When Hf₀.₅Zr₀.₅O₂ in the tetragonal P42/nmc structure with Lu replacing 18.8% of the cations, charge-balanced by vacancies on 4.69% of the O sites (σ = 0, single SQS configuration, Hf₁₃Zr₁₃Lu₆O₆₁) is calculated with r²SCAN+rVV10 (remark: not checked against measurements; nearer to cubic than to tetragonal), the shortest edge of the pseudocubic cell is 5.105 Å, the middle edge of the pseudocubic cell is 5.112 Å and the longest edge of the pseudocubic cell is 5.117 Å.
When ZrO₂ in the centrosymmetric, antipolar orthorhombic Pbca structure (epitaxial constraint: polar phase (111), biaxial strain -3%, orientation chosen by lowest energy for this phase) is calculated with r²SCAN+rVV10 (remark: not checked against measurements), the shortest edge of the pseudocubic cell is 4.994 Å, the middle edge of the pseudocubic cell is 5.024 Å and the longest edge of the pseudocubic cell is 5.201 Å.
When ZrO₂:Ga,Ta (12.5 and 12.5 cat%, respectively) in the monoclinic P21/c phase (σ = 0, single SQS configuration, Zr₂₄Ga₄Ta₄O₆₄) is calculated with DFT-PBEsol (remark: not checked against measurements), the shortest edge of the pseudocubic cell is 5.079 Å, the middle edge of the pseudocubic cell is 5.121 Å and the longest edge of the pseudocubic cell is 5.298 Å.
When monoclinic ZrO₂, space group P21/c, with Ti substituted on 12.5% of the cation sublattice (epitaxially strained to the (001) plane of the polar phase at -2% biaxial strain, in its own lowest-energy orientation, single Zr₂₈Ti₄O₆₄ SQS) is calculated with r²SCAN+rVV10 (remark: not checked against measurements), the shortest edge of the pseudocubic cell is 4.916 Å, the middle edge of the pseudocubic cell is 5.155 Å and the longest edge of the pseudocubic cell is 5.317 Å.
When the tetragonal polymorph of ZrO₂ (P42/nmc) with silicon replacing 6.25% of the host cations (epitaxially strained to the (111) plane of the polar phase at 0% biaxial strain, in its own lowest-energy orientation, single Zr₃₀Si₂O₆₄ SQS) is calculated with DFT-PBEsol (remark: not checked against measurements), the shortest edge of the pseudocubic cell is 5.054 Å, the middle edge of the pseudocubic cell is 5.061 Å and the longest edge of the pseudocubic cell is 5.226 Å.
We ran DFT-r2SCAN on the non-polar Pbcn phase of HfO₂ with 3.12% of the cations replaced by Ba and 1.56% of the O sites vacant for charge compensation (epitaxially strained to the (001) plane of the polar phase at -3% biaxial strain, in its own lowest-energy orientation, single Hf₃₁BaO₆₃ SQS) (remark: not checked against measurements) and found that its shortest edge of the pseudocubic cell is 4.882 Å, its middle edge of the pseudocubic cell is 5.111 Å and its longest edge of the pseudocubic cell is 5.822 Å.
When ZrO₂ in the tetragonal P42/nmc structure with Lu replacing 6.25% of the cations, charge-balanced by vacancies on 1.56% of the O sites (epitaxially strained to the (001) plane of the polar phase at -2% biaxial strain, in its own lowest-energy orientation, single Zr₃₀Lu₂O₆₃ SQS) is calculated with DFT (LDA) (remark: not checked against measurements), the shortest edge of the pseudocubic cell is 4.926 Å, the middle edge of the pseudocubic cell is 5.073 Å and the longest edge of the pseudocubic cell is 5.111 Å.
We ran DFT-r2SCAN on HfO₂ in the centrosymmetric, antipolar orthorhombic Pbca structure (epitaxial constraint: polar phase (011), biaxial strain -3%, orientation chosen by lowest energy for this phase) (remark: not checked against measurements) and found that its shortest edge of the pseudocubic cell is 5.013 Å, its middle edge of the pseudocubic cell is 5.047 Å and its longest edge of the pseudocubic cell is 5.089 Å.
When W-doped monoclinic Hf₀.₅Zr₀.₅O₂ (P21/c) with 6.25% of cation sites doped and charge-compensating cation vacancies on 3.12% of cation sites (σ = 0, single SQS configuration, Zr₁₅Hf₁₄W₂O₆₄) is calculated with r²SCAN+rVV10 (remark: not checked against measurements), the shortest edge of the pseudocubic cell is 5.102 Å, the middle edge of the pseudocubic cell is 5.184 Å and the longest edge of the pseudocubic cell is 5.273 Å.
When Hf₀.₅Zr₀.₅O₂ in the tetragonal P42/nmc structure with Ga replacing 6.25% of the cations, charge-balanced by vacancies on 1.56% of the O sites (epitaxially strained to the (111) plane of the polar phase at -2% biaxial strain, in its own lowest-energy orientation, single Hf₁₅Zr₁₅Ga₂O₆₃ SQS) is calculated with DFT (LDA) (remark: not checked against measurements; the tetragonal cell is distorted, and is tetragonal only on average), the shortest edge of the pseudocubic cell is 5.017 Å, the middle edge of the pseudocubic cell is 5.033 Å and the longest edge of the pseudocubic cell is 5.101 Å.
When monoclinic (P21/c) Hf0.5Zr0.5O2 with Mo on 12.5% of the cation sites and compensating vacancies on 6.25% of the cation sites (stress-free, one quasi-random Zr14Hf12Mo4O64 cell) is calculated with DFT-PBEsol (remark: not checked against measurements), the shortest edge of the pseudocubic cell is 5.073 Å, the middle edge of the pseudocubic cell is 5.170 Å and the longest edge of the pseudocubic cell is 5.300 Å.
We ran r²SCAN+rVV10 on O-deficient, Ca-doped monoclinic ZrO₂ (P21/c), 3.12% of cation sites holding Ca and 1.56% of O sites empty for charge neutrality (epitaxially strained to the (001) plane of the polar phase at -1% biaxial strain, in its own lowest-energy orientation, single Zr₃₁CaO₆₃ SQS) (remark: not checked against measurements) and found that its shortest edge of the pseudocubic cell is 5.014 Å, its middle edge of the pseudocubic cell is 5.220 Å and its longest edge of the pseudocubic cell is 5.334 Å.
When m-phase Hf₀.₅Zr₀.₅O₂ (P21/c), Ca dopant at 3.12% of cation sites, O vacancies at 1.56% (charge-compensating) and 1.56% (uncompensated) of O sites (σ = 0, single SQS configuration, Zr₁₆Hf₁₅CaO₆₂) is calculated with DFT-PBEsol (remark: not checked against measurements), the shortest edge of the pseudocubic cell is 5.121 Å, the middle edge of the pseudocubic cell is 5.194 Å and the longest edge of the pseudocubic cell is 5.291 Å.
We ran DFT-r2SCAN on monoclinic (P21/c) Hf0.5Zr0.5O2 with Ti on 6.25% of the cation sites (clamped to the polar phase's (111) plane at 0% biaxial strain, in its own lowest orientation, one quasi-random Hf15Zr15Ti2O64 cell) (remark: not checked against measurements; the monoclinic phase is strongly distorted) and found that its shortest edge of the pseudocubic cell is 5.068 Å, its middle edge of the pseudocubic cell is 5.174 Å and its longest edge of the pseudocubic cell is 5.409 Å.
When Ge/Ti co-doped tetragonal Hf₀.₅Zr₀.₅O₂ (P42/nmc) with 6.25% Ge and 6.25% Ti on the cation sites (σ = 0, single SQS configuration, Hf₁₄Zr₁₄Ge₂Ti₂O₆₄) is calculated with DFT-HSE06 (remark: not checked against measurements; the tetragonal cell is distorted, and is tetragonal only on average), the shortest edge of the pseudocubic cell is 5.056 Å, the middle edge of the pseudocubic cell is 5.082 Å and the longest edge of the pseudocubic cell is 5.264 Å.
When non-polar orthorhombic (Pbcn) Hf0.5Zr0.5O2 with Sn on 18.8% of the cation sites (stress-free, one quasi-random Hf13Zr13Sn6O64 cell) is calculated with r²SCAN+rVV10 (remark: not checked against measurements), the shortest edge of the pseudocubic cell is 4.923 Å, the middle edge of the pseudocubic cell is 5.202 Å and the longest edge of the pseudocubic cell is 5.690 Å.
We ran r²SCAN+rVV10 on N-doped monoclinic Hf₀.₅Zr₀.₅O₂ (P21/c) with N on 3.12% of anion sites and charge-compensating vacancies on 1.56% of O sites (epitaxially strained to the (001) plane of the polar phase at +2% biaxial strain, in its own lowest-energy orientation, single Hf₁₆Zr₁₆O₆₁N₂ SQS) (remark: not checked against measurements) and found that its shortest edge of the pseudocubic cell is 5.141 Å, its middle edge of the pseudocubic cell is 5.142 Å and its longest edge of the pseudocubic cell is 5.352 Å.
When ZrO₂:Al,Si (P21/c monoclinic), Al on 6.25% and Si on 3.12% of cation sites, compensating vacancies on 1.56% of O sites (σ = 0, single SQS configuration, Zr₂₉Al₂SiO₆₃) is calculated with DFT-PBEsol (remark: not checked against measurements), the shortest edge of the pseudocubic cell is 5.119 Å, the middle edge of the pseudocubic cell is 5.128 Å and the longest edge of the pseudocubic cell is 5.332 Å.
When antipolar orthorhombic (Pbca) Hf₀.₅Zr₀.₅O₂ co-doped with 3.12 cat.% Sc and 3.12 cat.% Ta (σ = 0, single SQS configuration, Hf₁₅Zr₁₅ScTaO₆₄) is calculated with r²SCAN+rVV10 (remark: not checked against measurements), the shortest edge of the pseudocubic cell is 5.005 Å, the middle edge of the pseudocubic cell is 5.061 Å and the longest edge of the pseudocubic cell is 5.233 Å.
We ran DFT-HSE06 on tetragonal (P42/nmc) Hf0.5Zr0.5O2 with Ge on 9.38% of the cation sites (stress-free, one quasi-random Zr15Hf14Ge3O64 cell) (remark: not checked against measurements; the tetragonal cell is distorted, and is tetragonal only on average) and found that its shortest edge of the pseudocubic cell is 5.049 Å, its middle edge of the pseudocubic cell is 5.051 Å and its longest edge of the pseudocubic cell is 5.233 Å.
When the antipolar Pbca polymorph of HfO₂ with zirconium on 50% of the metal sites (each cation plane normal to the polar phase's b axis filled before the adjacent one is started) (Hf₁₆Zr₁₆O₆₄ periodic cell, no epitaxial constraint, relaxed lattice) is calculated with DFT-r2SCAN, the shortest edge of the pseudocubic cell is 5.026 Å, the middle edge of the pseudocubic cell is 5.080 Å and the longest edge of the pseudocubic cell is 5.249 Å.
We ran DFT (LDA) on the tetragonal polymorph of Hf₀.₅Zr₀.₅O₂ (P42/nmc) with silicon replacing 6.25% of the host cations (epitaxially strained to the (111) plane of the polar phase at 0% biaxial strain, in its own lowest-energy orientation, single Hf₁₅Zr₁₅Si₂O₆₄ SQS) (remark: not checked against measurements; the tetragonal cell is distorted, and is tetragonal only on average) and found that its shortest edge of the pseudocubic cell is 4.997 Å, its middle edge of the pseudocubic cell is 5.022 Å and its longest edge of the pseudocubic cell is 5.173 Å.
We ran DFT-r2SCAN on O-deficient, Fe-doped monoclinic HfO₂ (P21/c), 6.25% of cation sites holding Fe and 1.56% of O sites empty for charge neutrality (σ = 0, single SQS configuration, Hf₃₀Fe₂O₆₃) (remark: not checked against measurements) and found that its shortest edge of the pseudocubic cell is 5.114 Å, its middle edge of the pseudocubic cell is 5.159 Å and its longest edge of the pseudocubic cell is 5.293 Å.
When tin-doped ZrO₂, orthorhombic, space group Pbcn (No. 60), 37.5% cation-site doping (σ = 0, single SQS configuration, Zr₂₀Sn₁₂O₆₄) is calculated with DFT-r2SCAN (remark: not checked against measurements), the shortest edge of the pseudocubic cell is 4.919 Å, the middle edge of the pseudocubic cell is 5.223 Å and the longest edge of the pseudocubic cell is 5.719 Å.